Calculated properties

[MACE-MPA-0 (machine-learned potential)] NbScO4 in C2/m, monoclinic, +2.4% biaxial strain in the (001) plane, other dimensions held (remark: without LO-TO splitting): highest zone-center phonon = 822 cm-1
[WC] GaB2P3 in P3m1, trigonal, +1.6% biaxial strain in the (0001) plane (remark: doubtful: the gap is so narrow that the bands may be crossed or inverted): computed smallest direct gap = 0.958 eV